Computed values

Q: What does HSE06 give for an O vacancy with added 2 H near the interface of Al2O3 on In0.5Ga0.5As(110) (0.3 Å into the amorphous Al2O3 from interface 1, the upper (110) face of In0.5Ga0.5As against Al2O3) (remark: one site in one model; one charge is only metastable; includes a wider rearrangement of the stack; this method missed its lab check)?
A: The Et − Ev (+2/+1), In0.5Ga0.5As is 2.08 eV.